Computed values

* Hf2AuAl3 in R-3m, neutral Al-on-Hf antisite, 24-atom cell: DFT (LDA) mean density of states in a window of roughly ±0.4 eV centred on E_F 0.540 states/eV per atom
* Ti3CN2 in No. 164, neutral Ti vacancy (V_Ti) (next to 6 N), 24 atoms per supercell: DFT-PBE mean density of states in a window of roughly ±0.4 eV centred on E_F 0.253 states/eV per atom
* FeS (iron(II) sulfide), Au-on-Fe substitution (Au_Fe) in a sheet, 12.5% Au-doped: DFT-PBE mean density of states in a window of roughly ±0.4 eV centred on E_F 0.548 states/eV per atom
* NbFeSe4 in No. 187, Ni-on-Fe substitution (Ni_Fe), 1 out of 4: DFT (LDA) mean density of states in a window of roughly ±0.4 eV centred on E_F 0.721 states/eV per atom, spin polarization near the Fermi level -16.19 %, cell spin magnetic moment 5.044 μ_B, maximum spin magnetic moment on a single atom 1.747 μ_B
* Si2CGe in No. 186, Ga-on-Si substitution (Ga_Si) (3-fold site), 25% Ga-doped: LAK mean density of states in a window of roughly ±0.4 eV centred on E_F 0.121 states/eV per atom
* ZrTi2C3 in P-3m1, neutral C vacancy (next to 3 Ti and 3 Zr), 24-atom cell: r2SCAN+SOC mean density of states in a window of roughly ±0.4 eV centred on E_F 0.224 states/eV per atom
* C49 titanium disilicide: revTPSS mean density of states in a window of roughly ±0.4 eV centred on E_F 0.287 states/eV per atom
* Ni3S4 in I41/amd, Cu substituting for Ni (4-fold site), 1 in 12: DFT-PBEsol mean density of states in a window of roughly ±0.4 eV centred on E_F 0.608 states/eV per atom
* NbHfTa4C6 in No. 65: DFT (LDA) (remark: doubtful) mean density of states in a window of roughly ±0.4 eV centred on E_F 0.313 states/eV per atom
* WNbSe4 in No. 187, Sb-on-Nb substitution (Sb_Nb), 1 out of 4: GFN1-xTB (tight binding) mean density of states in a window of roughly ±0.4 eV centred on E_F 0.454 states/eV per atom
* rock-salt niobium carbide in No. 225: optB88-vdW mean density of states in a window of roughly ±0.4 eV centred on E_F 0.392 states/eV per atom
* ZrTi2N3 in I4/mmm, neutral Ti-on-Zr antisite, 30-atom cell: DFT-r2SCAN mean density of states in a window of roughly ±0.4 eV centred on E_F 0.406 states/eV per atom
* WCrN2 in No. 25, Ta-on-W substitution (Ta_W), 12.5% Ta-doped: DFT-r2SCAN mean density of states in a window of roughly ±0.4 eV centred on E_F 0.608 states/eV per atom
* PbNaKP2 in No. 115: DFT-PBEsol mean density of states in a window of roughly ±0.4 eV centred on E_F 0.426 states/eV per atom
* Al5TaTi2 in No. 123: DFT-PBEsol mean density of states in a window of roughly ±0.4 eV centred on E_F 0.518 states/eV per atom
* Ni6FeSb in No. 123: MS2 mean density of states in a window of roughly ±0.4 eV centred on E_F 0.708 states/eV per atom, spin polarization near the Fermi level -49.27 %, maximum spin magnetic moment on a single atom 3.116 μ_B
* PtPdGeSi in Pm: DFT-r2SCAN mean density of states in a window of roughly ±0.4 eV centred on E_F 0.246 states/eV per atom
* TiNaNBr in No. 160, S-on-Br substitution (S_Br), 14.3% S-doped: LAK mean density of states in a window of roughly ±0.4 eV centred on E_F 0.221 states/eV per atom, spin polarization near the Fermi level 49.40 %, cell spin magnetic moment 3.984 μ_B, maximum spin magnetic moment on a single atom 0.588 μ_B
* Al3Pd4Ge in No. 146, Si-on-Ge substitution (Si_Ge), 1 out of 4: DFT-r2SCAN mean density of states in a window of roughly ±0.4 eV centred on E_F 0.206 states/eV per atom
* RuWO4 in No. 65, N-on-O substitution (N_O) (next to 2 Ru and 1 W), doped with 12.5% nitrogen and biaxially strained by -2% in the (010) plane (tetragonal {110}): DFT-PBE (remark: doubtful: the average over energy may be far from the value at the Fermi level itself, and can even change the other way) mean density of states in a window of roughly ±0.4 eV centred on E_F 0.477 states/eV per atom
* Si6C5Ge in No. 25: DFT-PBEsol mean density of states in a window of roughly ±0.4 eV centred on E_F 0.078 states/eV per atom
* MoTaSe2Te2 in No. 156, I-on-Te substitution (I_Te) (next to 3 Ta), 1 out of 8: rev-vdW-DF2 mean density of states in a window of roughly ±0.4 eV centred on E_F 0.292 states/eV per atom
* Al5BN4P2 in No. 156, S-on-P substitution (S_P) (3-fold site), 1 out of 8: PBE+D3 mean density of states in a window of roughly ±0.4 eV centred on E_F 0.158 states/eV per atom
* Ge15P in No. 12, widely separated impurity pair: AM05 mean density of states in a window of roughly ±0.4 eV centred on E_F 0.245 states/eV per atom
* ordered Ta0.5Nb0.5P in No. 187, Mo-on-Ta substitution (Mo_Ta), 1 out of 9: WC mean density of states in a window of roughly ±0.4 eV centred on E_F 0.224 states/eV per atom
* NiCoSi4 in No. 123, neutral Co antisite on the Si site (Co_Si), 24 atoms per supercell: DFT-PBEsol mean density of states in a window of roughly ±0.4 eV centred on E_F 0.371 states/eV per atom, spin polarization near the Fermi level -8.29 %, maximum spin magnetic moment on a single atom 1.214 μ_B
* NbWS2Se2 in No. 156, P-on-Se substitution (P_Se) (next to 3 Nb), 1 out of 8: DFT (LDA) mean density of states in a window of roughly ±0.4 eV centred on E_F 0.421 states/eV per atom
* hexagonal ReB2 in P63/mmc: MS2 mean density of states in a window of roughly ±0.4 eV centred on E_F 0.218 states/eV per atom
* D022 GaMn3 in No. 139, neutral Mn vacancy (V_Mn) (site 1 of 2), 32 atoms per supercell: DFT-PBEsol mean density of states in a window of roughly ±0.4 eV centred on E_F 0.904 states/eV per atom, spin polarization near the Fermi level -36.75 %, cell spin magnetic moment 10.54 μ_B, maximum spin magnetic moment on a single atom 2.642 μ_B
* Zr4C3N in No. 221: DFT-PBEsol mean density of states in a window of roughly ±0.4 eV centred on E_F 0.201 states/eV per atom, ΔE_mix vs. Fm-3m ZrN and Fm-3m ZrC -39.84 meV/atom
* NiNb4Si in No. 124: DFT-PBEsol mean density of states in a window of roughly ±0.4 eV centred on E_F 0.864 states/eV per atom
* InGaTe2 in Pm: DFT-r2SCAN (remark: doubtful) mean density of states in a window of roughly ±0.4 eV centred on E_F 0.414 states/eV per atom